DFT results

We ran dielectric-dependent PBE0 on amorphous Ti0.7Hf0.3O1.71N0.19 on 4H-SiC (remark: a learned potential made the glass) and found that its calculated insulator gap is 4.244 eV.

When an a-Al0.7Y0.3O0.91N0.39/4H-SiC gate stack is calculated with dielectric-dependent PBE0 (remark: a learned potential made the glass), the calculated insulator gap is 5.006 eV.

We ran dielectric-dependent PBE0 on amorphous Hf0.9Sc0.1O1.95 on monolayer MoS2 (remark: a learned potential made the glass; this method failed its lab check) and found that its calculated insulator gap is 6.061 eV.

When amorphous Nb0.9Si0.1O2.45 on monolayer MoS2 is calculated with dielectric-dependent PBE0 (remark: a learned potential made the glass; this method failed its lab check), the calculated insulator gap is 5.220 eV.